Computed values

wurtzite ZnO (10-10) slab model (space group P63mc, 6 cation layers, no substrate), bare 2×1 supercell of 34 Å² with 1 Mg substituting for Zn, dopants at mid-film | r2SCAN+rVV10 (remark: not checked against measurements) | mean effective coordination number of Mg: 4.0 | mean bond length of Mg: 1.958 Å | mean Bader charge of Mg: 1.66 e | mean change in the bond vectors far from the dopants: 0.00 Å